DFT results

formula; symmetry; method; remark; conduction-band effective mass [mₑ]
Mg₃Zn₃S₂Se₄; No. 8; DFT (r2SCAN); -; 0.19
GaAsO₄; No. 216; DFT (r2SCAN); -; 0.35
Ba₂SrAl₂MoO₉; No. 164; r²SCAN+D3(BJ)-ATM; -; 1.30
LuInSe₂; No. 166; WC; -; 0.54
AlGaSe₅; No. 82; DFT-PBEsol; -; 0.21
Na3Li2InO4; C2; DFT-PBEsol; -; 0.39
CdAlSbSe; R3m; TASK; -; 0.17
CdMgSSe; No. 115; AM05; -; 0.16
CsRbK₂ZnP₂; No. 160; DFT-PBEsol; -; 0.28
KRbLaSbSe4; P2/m; r²SCAN+SOC; doubtful; 0.31
NaAgN₂O₆; No. 148; LMBJ; -; 3.86
CsLi₂Sb; No. 166; AM05; -; 0.23
Ga₅AlP₄Sb₂; No. 25; DFT (r2SCAN); doubtful; 0.17
CsTlTaSI5; Imm2; DFT-PBEsol; doubtful; 0.70
Cd₂Mg₄S₅Se; No. 160; DFT (r2SCAN); -; 0.25
La₂ZnPtO₆; No. 148; optB86b-vdW; -; 1.29